r2SCAN+D3(BJ)-ATM gives the silver copper aluminum selenide AgCuAl2Se4 (I-42m) a mean electron mass of 0.16 m_e.

HSE06 predicts that the barium strontium calcium antimonide BaSrCa2Sb2 (I4mm) has an energy of mixing from SrCaSb and BaCaSb in the I4/mmm structure of 4.387 meV/atom.

v2-sregTM gives AgInSn2 (Pmm2) (remark: doubtful) a density of states within about 0.2 eV of the Fermi level of 0.381 states/eV per atom.

PBEsol gives the niobium molybdenum oxide Nb2MoO8 (P1) ((001) in-plane biaxial strain of +2.4%) a lowest optical phonon at the zone centre (negative if imaginary) of 61.53 cm⁻¹, a mean electronic relative permittivity of 5.080 and a long-wavelength refractive index (mean over directions) of 2.254.

SevenNet-l3i5 (machine-learned potential) gives the lanthanum bismuth scandium oxide LaBiSc2O6 (R3) (with the lattice vectors of LaBiAl2O6) a lowest optical phonon at the zone centre (negative if imaginary) of 95.00 cm⁻¹.

CHGNet 0.3.0 (machine-learned potential) predicts that the mercury zinc selenide Hg2ZnSe3 (P3m1) (external pressure of 2 GPa) (remark: doubtful: it relaxed to a cell whose proportions differ from the given one's by over 8%; without LO-TO splitting) has a top optical phonon of 183 cm-1.

PET-OMat-S (machine-learned potential) gives antiperovskite Ti3InN ((001) in-plane biaxial strain of -1%) a volume of 14.8 Å³/atom.

r2SCAN+rVV10 gives TiSTe (P-3m1) a lowest optical phonon at the zone centre (negative if imaginary) of 32.57 cm⁻¹.

PET-MAD-S 1.6 (machine-learned potential) gives AlB2-type HfB2 (remark: without LO-TO splitting) a top optical phonon of 760 cm-1.

r2SCAN gives the lithium magnesium tin selenide Li2MgSnSe4 (P2/m) a volume of 21.0 Å³/atom.

HSE06 predicts that NdTeSe2O (P4/nmm) has a volume of 23.0 Å³/atom.

SevenNet-0 (machine-learned potential) gives the indium aluminum nitride InAlN2 (R3m) ((10-10) in-plane biaxial strain of -1.5%) a volume of 13.1 Å³/atom.